r²SCAN molecular dynamics predicts that one impact of a neutral 25 eV Kr atom on a-SiO₂ bearing 4.1 Si–CH₃ groups per nm² (incidence along the normal, b = 1.28 Å to H at height 1.7 Å above the top and b = 1.40 Å to C at height 0.8 Å above the top, aimed 0.1 Å from the highest Si atom, slab at 0 K) (remark: not checked against measurements; the total energy wasn't well conserved; one trajectory, not a mean; a learned potential made the glass) has a final translational energy E_f of scattered Kr of 1.39 eV and an E_out/E_in for reflected Kr of 5.6 %.

HSE06 + transition-state theory with a kT/h prefactor predicts that a Si dangling bond (backed by two Si and one Ge, a model of the Pb1 centre) near the interface of SiO₂ on biaxially strained Si₀.₇₅Ge₀.₂₅(001) (in-plane lattice constant of Si) (1.0 Å into the Si0.75Ge0.25 from interface 1, total charge 0, reaction: Si-H → H in one of that atom's back bonds) (remark: one path at one site in one model; this method missed its lab check) has a log10(k_forward [s⁻¹]), ZPE included, at 125 °C of -11.5 and a log10(k_forward [s⁻¹]), ZPE included, at 400 °C of -1.3.

r²SCAN gives Mg_Ge in α-quartz GeO₂ (space group P3₁21) (total magnetic moment 1 μB for q = +1 and 0 μB for q = 0) (remark: it has rearranged away from the named sites; the same atoms are lower as another defect; this method missed its lab check) a (+/0) defect level above the top of the valence band of 0.79 eV and a (+/0) defect level below the bottom of the conduction band of 3.43 eV.

rev-vdW-DF2 on r²SCAN+rVV10 geometries predicts that an isolated Cl atom on unsupported monolayer WSe₂ (1H phase) with one upper-surface Se vacancy (remark: r2SCAN+rVV10 missed the one such barrier measured; bonds of the sheet break open; partly strain, at r2SCAN+rVV10's lattice constant) has a TS energy for crossing the sheet (free-atom reference) of 3.64 eV, a relative energy at the transition state for passing through the sheet (reference ½ Cl₂) of 5.06 eV and a penetration TS energy referenced to an adatom on the defect-free sheet of 4.80 eV.

r²SCAN-D4/SMD//B3LYP-D4 with no outer waters predicts that the binding of neutral C₆H₉NO₆ to [TaO(OH)₃(H₂O)₂] in water yielding [Ta(C₆H₆NO₆)(OH)₂(H₂O)] and 3 H₂O (ligand, in any protonation state: nitrilotriacetate) (remark: not checked against measurements, and ωB97M-V/SMD's mean absolute error on binding constants is 9.3 log units) has a decimal logarithm of the equilibrium constant K at 25 °C of 15.2.

HSE06-D3(BJ) on r²SCAN+rVV10 geometries gives atomic carbon (one atom) on free-standing perfect graphene (remark: barely checked against measurements) an energy released on binding the free atom at its most stable site of 0.97 eV.

r²SCAN ΔSCF on r²SCAN+rVV10 geometries gives a surface Zr atom (bonded to 8 O; 1.9 Å below the adsorbate-free surface's top heavy atom) beside intact adsorbed Si(nPr)(OMe)3 on monoclinic ZrO₂(1̄11) hydroxylated to 4.5 bridged OH groups/nm² (adsorbate coverage of 0.75 per nm²) (remark: its lab check passed, but had no case like this; a bond of the surface opens; less sure for a transition metal in a compound) a XPS chemical shift of Zr 3d5/2 from the substrate component of 0.21 eV, an initial-state contribution to the substrate-referenced zirconium 3d5/2 binding-energy shift of 0.17 eV and a Zr 3d5/2 XPS shift due to final-state effects, measured from the substrate's own peak of 0.04 eV.

harmonic transition-state theory on r²SCAN+rVV10//rev-vdW-DF2 predicts that the reaction TiCpCl3* + SiI3* → TiCpCl2* + SiClI3* on Si/Ti-terminated Ti5Si3(0001) (remark: the same calculation in rev-vdW-DF2 missed its lab check on barriers; run without spin, with rev-vdW-DF2's change with spin added; the program warned about an electronic state; an adsorbate's ring lies on the surface, and has nearly left its metal; an adsorbed state has a lower form, perhaps behind a barrier; a pose with a barely broken bond is lower; the path may rise further; a much lower path may exist; only an estimate, as no saddle converged; further bonds break past the saddle) has a 300 °C reverse rate constant per site at unit coverages, log10(k/s⁻¹) of 2.9.

TASK on r²SCAN geometries predicts that InSb (F-43m) at a substitutional C doping level of 2.3×10²⁰ cm⁻³ (In-site dopant fraction x = 1.56%) (neutral dopant repeated periodically, cell clamped at the dopant-free r2SCAN+rVV10 lattice, SO coupling ignored) (remark: not checked against measurements; the conduction band edge is ill-defined) has an energy shift on doping of the lowest component of the split conduction band minimum of -0.527 eV, an unfolded spectral weight of the lowest component of the split conduction band minimum of 44 %, a conduction band edge shift ΔE_c on doping (second-lowest split level) of 0.305 eV and a CB-edge spectral weight in the 2nd-lowest split level of 52 %.

r²SCAN+rVV10 with HSE06 band edges predicts that Co_Mo in 2H-MoSe₂ (remark: this method missed its lab check) has a most positive thermodynamically stable charge state of 1 e and a q_min (lowest stable charge state) of -2 e.

r²SCAN predicts that substitutional Cl on the O site in amorphous Ga-Zn-O (Ga:Zn = 2:1) (charge -1, as a chloride ion, with two electrons trapped near it, with Cl bonded to Ga at 2.27 Å, Ga at 2.46 Å) (remark: a learned potential made the glass) has a largest harmonic vibrational wavenumber with only the defect atoms free to move of 287 1/cm and a Bader effective charge of that Cl of -0.63 e.

DD-PBE0 on HSE06 geometries gives the Ca_Ga–Zr_Ga center in beta-Ga₂O₃ (charge +1, spin 1/2, on the Ga site with 6 O at a mean 2.00 Å and the Ga site with 6 O at a mean 2.00 Å, about C1 symmetry, nucleus: Zr with 6 O at 1.96 to 2.18 Å, part of the defect, 5.15 Å from the atom with the most spin) (remark: the isotropic part lacks core polarization) a ⁹¹Zr dipolar hyperfine term T (A∥ = a_iso + 2T) of -0.04 MHz.

HSE06 on r²SCAN geometries gives an O atom (bonded to 3 Ga; 3.17 Å from the defect) at an O vacancy (charge 0; the missing O was bonded to 1 In and 2 Ga; nearest metals Ga at 1.3 Å, Ga at 1.4 Å, In at 2.6 Å, Ga at 3.3 Å and In at 3.7 Å) in a-In-Ga-O (cation ratio In:Ga = 1:5) (remark: such values missed their lab check; a learned potential made the glass) a ¹⁷O QCC (C_Q) of 3.02 MHz.

r²SCAN-D4/SMD//B3LYP-D4 gives H₂O₂-mediated Sc–O bond scission in the Sc₂O₃ model cluster ScF₂(H₂O)-OSc(OH)₂(H₂O) in water without cleavage of the etchant's O–O bond (microsolvated by 3 extra waters, 1 mol/L etchant, metal binds the entering ligand first) (remark: this method missed its lab check; the change with temperature is unreliable; the metal has fewer neighbors than in many solids, so may react far more easily than its film; the metal may hold too few waters; ωB97M-V's barriers on metals are below measured ones; forms with a further bridge, which can be much lower, were left out) a log10(k_Eyring/s⁻¹) per bond at 80 °C with 1 mol/L etchant of 7.1.

r²SCAN ΔSCF predicts that the Ge_La–Oᵢ center in hexagonal La₂O₃ (charge -1, on the O site with 4 La at 2.37 to 2.45 Å, atom: Ge with 4 O at 1.74 to 1.80 Å, part of the defect) (remark: such values missed their lab check) has a ΔE_B(Ge 2p) relative to Ge_La (q = +1) of -0.69 eV, a Ge 2p initial-state CLS vs. Ge_La (q = +1) of -0.67 eV and a final-state screening term in ΔE_B(Ge 2p) relative to Ge_La(q = +1) of -0.02 eV.

PBEsol predicts that the polar Pca2₁ phase of Hf₀.₅Zr₀.₅O₂ with 12.5 cat.% La and 6.25 cat.% Mo (unstressed, disorder represented by a single Hf₁₃Zr₁₃La₄Mo₂O₆₄ quasirandom cell) (remark: not checked against measurements) has an orientationally averaged ε_∞ of 5.48.

optB88-vdW//rev-vdW-DF2 predicts that TiCl₄(g) + 2 SiH₃CH₃(g) → TiSi₂(s) + 2 CH₄(g) + 4 HCl(g) (remark: this method missed its lab check, putting depositions too far uphill) has a ΔE_el for the reaction of 2.89 eV, a Gibbs reaction energy at 200 °C, all gases at 1 bar each of 1.36 eV, a Gibbs reaction energy at 300 °C, all gases at 1 bar each of 1.03 eV and a Gibbs reaction energy at 400 °C, all gases at 1 bar each of 0.71 eV.

RPBE//r²SCAN+rVV10 gives the etch step (*N)3Si(NH2) + HF(g) + HF(g) → (*N)3SiF + HF(g) + NH3(g) (HF replacing NH2, with a second HF as the proton's relay) on amorphous Si3N4 with 4.3 NH2 and 4.3 NH per nm² (initial d(Si–N) = 1.73, 1.73, 1.79, 1.79 Å at one Si site, 1.16 nm² supercell) (remark: r2SCAN+rVV10 missed its lab check on barriers; a higher saddle may lie on the way; its edge-sharing tetrahedra may be unusually reactive; one patch of a glass that a learned potential made; one site of one small amorphous model; the saddle covers only a later part of the step; the saddle covers only part of the step; the surface is metastable, as it has a lower form) a reverse activation barrier relative to the adsorbed products of 1.17 eV.

PBE0-D3(BJ)//ωB97X-D3(BJ) predicts that gaseous MoCl3(NCMe) (name: (acetonitrile)trichloromolybdenum) (remark: not checked against measurements; the ion may have a lower form) has an adiabatic electron affinity EA_ad (anion undergoes rearrangement) of 2.54 eV.

r²SCAN with half a core hole predicts that an O atom (of a hydroxyl; neighbours Zn at 2.09 Å (which has 4 O), In at 2.19 Å (6 O), In at 2.34 Å (6 O); H at 0.986 Å; 0.99 Å from the defect) at interstitial H (charge +1; as a hydroxyl; nearest metals Zn at 2.4 Å, Zn at 2.4 Å, Zn at 2.6 Å, In at 2.6 Å and In at 2.9 Å) in amorphous In-Zn oxide (In:Zn = 1:3) (1 eV broadening, energy scale calibrated to ZnO's measured peak) (remark: not checked against measurements; a learned potential made the glass) has an oxygen K-edge photoabsorption cross section at peak 1 of 3 of 1.01 Mb, an O K-edge XANES peak height (absolute cross section, 2nd of 3 peaks) of 1.51 Mb and an O K-edge absorption cross section at the 3rd of 3 peaks of 0.61 Mb.

HSE06 predicts that Sn on Hf's site next to interstitial Cu in monoclinic HfO2 (space group P21/c) (charge +2, spin 1/2, about C1 symmetry, nucleus: Sn with 7 O at 2.03 to 2.37 Å and 1 Cu at 2.53 Å, part of the defect, 2.53 Å from the atom with the most spin) (remark: the isotropic part lacks core polarization) has a ¹¹⁹Sn isotropic hyperfine parameter of 28.8 MHz and an anisotropic ¹¹⁹Sn hyperfine coupling constant b (A∥ = a + 2b) of -1.21 MHz.

HSE06 on r²SCAN geometries predicts that an O atom (bonded to 4 In; 3.05 Å from the defect) at interstitial H (charge +1; as a hydroxyl; nearest metals In at 2.7 Å, Zn at 2.7 Å, In at 2.8 Å, In at 2.9 Å and In at 3.2 Å) in a-In-Zn-O (cation ratio In:Zn = 5:1) (remark: such values missed their lab check; a learned potential made the glass; includes a lasting rearrangement of the glass) has a ¹⁷O QCC (C_Q) of 3.09 MHz.

RPBE on rescaled rev-vdW-DF2 geometries predicts that subsurface O_i at the Si-terminated MnP-type RhSi(011) surface (b shortest, c longest (b < a < c), O layer of 10.1 nm⁻², 8 per cell, least tightly bound atom in the most stable site between 2.15 and 4.3 Å below the surface, with the others still on the surface) (remark: the same calculation in rev-vdW-DF2 missed its lab check on pure metals; the layer reconstructs the surface, and other reconstructions may be lower; a whole plane shifted sideways, so it may depend on the slab's size; reference state: metastable, as a structure with a displaced host atom lies over 1 eV lower) has an energy relative to the O adatom of 0.81 eV.

LAK ΔSCF on r²SCAN geometries gives a metal with a share of the trapped electrons at interstitial H (charge -1; with two electrons trapped on metals) in a-InGaZnO (In:Ga:Zn = 1:4:1) (remark: not checked against measurements; a learned potential made the glass; without the cell's charged background, about 0.2 eV higher per unit of positive charge; some sites may ionize in a larger cell; most sites include a lasting rearrangement of the glass; most sites are probably less stable than at charge +1) an average Ga 2p binding energy shift for 17 sites occupied by Ga, with respect to the Ga average in the defect-free film of -0.56 eV, a lower end of the range of Ga 2p binding-energy shifts ΔE_b at 17 Ga sites (zero at the Ga mean of the film without defects) of -1.18 eV and a Ga 2p BE shift vs. the defect-free film's Ga mean (highest of 17 sites occupied by Ga) of 0.04 eV.